ordered Cd$_{0.8}$Hg$_{0.2}$S(11$\bar{2}$0) slab in R3m, thickness t = 8.3 Å / DFT-PBEsol / valence band maximum below the vacuum level: 5.88 eV
ordered Hf$_{0.5}$Ti$_{0.5}$O$_{2}$(100) slab in P$\bar{4}$2$_{1}$m, thickness t = 9.3 Å / DFT-PBE / valence band maximum below the vacuum level: 7.52 eV
Sb$_{2}$S$_{3}$ in C2/m, sheet, thickness of 3 layers / PBEsol+D3(BJ) / valence band maximum below the vacuum level: 5.80 eV
NaOH, sheet / DFT-PBEsol / valence band maximum below the vacuum level: 5.01 eV
ordered In$_{0.5}$Ga$_{0.5}$S in P6$_{3}$mc, sheet, thickness of 2 layers / rVV10 (remark: doubtful) / valence band maximum below the vacuum level: 6.42 eV
Ga2AlAs2Sb in P3m1, (11-20) surface, 4.2 Å film / DFT-PBE / valence band maximum below the vacuum level: 5.22 eV
ThGeO4 in I41/a, (001) surface, 11.5 Å film / DFT-PBEsol / valence band maximum below the vacuum level: 6.79 eV
polar orthorhombic HfO$_{2}$(100) slab in Pca2$_{1}$, thickness t = 5.3 Å / DFT-PBE / valence band maximum below the vacuum level: 7.25 eV
CdO, (10-10) film, slab thickness of about 12 Å / vdW-DF-C09 / valence band maximum below the vacuum level: 5.51 eV
skippenite (Bi2Se2Te) in R-3m, sheet, 1 layer / PBE+D3(BJ) / valence band maximum below the vacuum level: 5.91 eV
cubic diamond (C), (110) surface plane, H-passivated thin film, t = 12.6 Å / DFT-PBEsol / valence band maximum below the vacuum level: 3.01 eV
Mg2Cl3Br in P-6m2, (11-20) surface, 6.5 Å film / DFT (LDA) / valence band maximum below the vacuum level: 6.71 eV
ZrSnS$_{4}$ in P2/m, sheet, 1 ML / HSEsol / valence band maximum below the vacuum level: 7.19 eV
2H-MoTe$_{2}$, sheet, 1 ML / rSCAN / valence band maximum below the vacuum level: 5.06 eV; vs experiment: MoTe2 (P63/mmc): ionisation energy = 4.9 eV ((0001) face, photoemission)
Al$_{4}$Ga$_{2}$TeSe$_{5}$, sheet / DFT-HSE06 (remark: doubtful) / valence band maximum below the vacuum level: 6.50 eV
hexagonal CsMgCl3 in P63/mmc, (11-20) surface, 14.9 Å film / PBE+D4 / valence band maximum below the vacuum level: 6.77 eV
ordered Sc$_{0.6}$Al$_{0.4}$N(100) slab in C2/m, thickness t = 13.2 Å / DFT-r2SCAN / valence band maximum below the vacuum level: 4.11 eV
GaAlP2 in R3m, (11-20) surface, 5.8 Å film / HSEsol / valence band maximum below the vacuum level: 6.04 eV
PbHfO$_{3}$(001) slab in Pnma, thickness t = 8.7 Å / DFT-PBEsol / valence band maximum below the vacuum level: 5.41 eV
r-BN in R3m, sheet, 4 layers / r2SCAN+rVV10 (remark: doubtful) / valence band maximum below the vacuum level: 5.73 eV
Cd$_{3}$Zn$_{2}$S$_{3}$Se$_{2}$(11$\bar{2}$0) slab in R3m, thickness t = 4.1 Å / DFT-PBE / valence band maximum below the vacuum level: 5.87 eV
Ga$_{2}$NAs(11$\bar{2}$0) slab in P3m1, thickness t = 5.4 Å / DFT-PBE / valence band maximum below the vacuum level: 5.06 eV
stishovite (SiO$_{2}$) in P4$_{2}$/mnm, (110) surface plane, thickness t = 5.9 Å / DFT (LDA) / valence band maximum below the vacuum level: 8.42 eV; vs experiment: SiO2 (amorphous): ionisation energy = 9.4 eV
LuN, (001) film, approximately 10 Å thick, with Sc on the outermost Lu sites / PW91 / valence band maximum below the vacuum level: 3.98 eV